According to HSE06, C on Si's site next to S on O's site in alpha-quartz SiO2 in P3221 (in its lowest form at each charge) (remark: its two charges lie on unlike sites or axes; not checked against measurements) has a (+1/0) charge transition level above the VBM of 2.07 eV, a pressure coefficient of the (+1/0) transition level relative to the valence band maximum of -48 meV/GPa and a pressure coefficient of the energy separation from the (+1/0) level up to the CBM of 153 meV/GPa.